DFT results

AlGeTe in P3m1, No. 156
functional: r2SCAN+rVV10
cell volume per atom: 27.5 A^3/atom

SeSiTe in I2_12_12_1, No. 24
functional: r2SCAN+rVV10
volumetric mass density: 4.41 g/cm3
cohesive energy: 3.62 eV atom⁻¹

GaN4Na4V in P2_12_12, No. 18
functional: HSE06
computed Eg (direct): 2.93 eV

As2GeNi10Zn8 in P-3m1, No. 164
functional: r²SCAN
shear modulus of elasticity: 20 GPa
Young's modulus of elasticity: 56 GPa

NbSiV2(102) in P4_2/mmc, No. 131
functional: r²SCAN
E_vac − EF: 4.18 eV

Ba2NbSi2(130) in Ibam, No. 72
functional: r2SCAN+rVV10
E_vac − EF: 1.79 eV

Pt2Zn in P2/m, No. 10
functional: r²SCAN
compression modulus: 221 GPa

LuHf2IrGeAs in Pmmn
functional: r²SCAN
E_form: -1.13 eV atom⁻¹

BiK3S3(211) in P2_13, No. 198
functional: r2SCAN+rVV10
surface energy: 0.45 J/m2

Al5CuO9 in P321, No. 150, neutral O vacancy, O-rich conditions
functional: r²SCAN
E_form: 2.56 eV

SrTe4Y2 in R-3m, No. 166
functional: r2SCAN+rVV10
computed band gap: 1.40 eV

VCoB in Pnma, face: (1 1 2)
functional: a learned potential, on slabs that it relaxed and DFT didn't
⟨γ⟩_Wulff (MLIP-relaxed slabs, not DFT-relaxed): 3.44 J/m2
relative area of the predominant {hkl} family on the equilibrium crystal shape (ECS), from MLIP-optimized slabs without DFT reoptimization: 28 %
equilibrium morphology flatness from MLFF-optimised slabs without DFT re-optimisation: 1.03
Wulff shape elongation (MLIP-relaxed slabs, no DFT relaxation): 1.01
sphericity of the equilibrium crystal shape from slabs relaxed with a machine-learning potential rather than DFT: 0.96
area fraction of {112} facets in the Wulff shape (MLIP-relaxed slabs, no DFT relaxation): 28 %

SrLaInS4 in Pnma
functional: r2SCAN+rVV10
E_form: -1.88 eV atom⁻¹

F6PtSn in R-3, No. 148
functional: r²SCAN
computed Eg (direct): 2.02 eV

AsDyOZn in R-3m, No. 166, H in an interstitial position
functional: the study of a defect (r2SCAN, against HSE06's band edges)
defect formation enthalpy at mid-gap EF under the growth conditions most favourable to the defect: 0.36 eV

Y2ZnGa2O7 in Pnnm
functional: r²SCAN
net spin moment: 0.00 μB/atom